Calculations on the (110) surface plane of tetragonal ordered Ga0.5Al0.5N in P4/mmm, no. 123 (10.4 Å thin film) with PBE yield an E_vac − E_VBM of 4.3 eV.
With revPBE, we obtain for the (11-20) surface plane of O3-LiMoO2 (5.5 Å thin film) an E_vac − E_VBM of 2.9 eV.
With PBEsol, we obtain for the (11-20) surface plane of trigonal Al3As2Sb in P3m1, no. 156 (6.2 Å thin film) an E_vac − E_CBM of 5.1 eV.
Calculations on Sb substituting for Se in Mg2SnZn3S3Se3 in P31m (1 in 9) with HSE06 yield a maximum spin magnetic moment on a single atom of 0.189 μB.